Simulation summary

BiCuIO6 [C2/c] | r2SCAN meta-GGA | electron band mass 7.10 m_0
MnI2·2H2O [C2/m] | r²SCAN+U+rVV10 | electron band mass 2.10 m_0
Ga2SeSi [I-42d] | r2SCAN meta-GGA | electron band mass 0.24 m_0
I2NpO2Pr [P4mm] | r²SCAN+rVV10 | electron band mass 10.00 m_0
Ca2MgO3 [Immm] | r2SCAN meta-GGA | electron band mass 0.65 m_0
F6HfLiNa [P-31c] | r2SCAN meta-GGA | electron band mass 7.40 m_0
C32H34N4O10 [P-1] | r²SCAN+rVV10 | electron band mass 12.00 m_0
BaCuO7V2 [Pnma] | r2SCAN meta-GGA | electron band mass 9.10 m_0
BeCl2·4H2O [P21/c] | r²SCAN+rVV10 | electron band mass 0.47 m_0
Dy2K2PaS6 [C2/m] | r²SCAN+rVV10 | electron band mass 1.30 m_0
CrF6NaZn [P-31c] | r²SCAN+U | electron band mass 31.00 m_0
Cu2HfTe3 [C2/m] | r2SCAN meta-GGA | electron band mass 0.65 m_0